r2SCAN run on ZrGeO4 (I41/a) finished: αV/3 at 300 K (r2SCAN, full QHA) = 4.9 ppm/°C, proportion of the positive part of the thermal expansion coefficient α at 300 K cancelled by phonons with Grüneisen parameter γ < 0, from the r2SCAN functional = 2 %, r²SCAN coefficient of thermal expansion along the direction of lowest expansion at 300 K = 3.5 ppm/°C, maximum coefficient of linear thermal expansion in any direction at 300 K (r2SCAN) = 7.4 ppm/°C
r2SCAN run on cubic perovskite SrFeO3 (Pm-3m) finished: αV/3 at 300 K (r2SCAN, full QHA) = 17.4 ppm/°C, proportion of the positive part of the thermal expansion coefficient α at 300 K cancelled by phonons with Grüneisen parameter γ < 0, from the r2SCAN functional = 0.00 %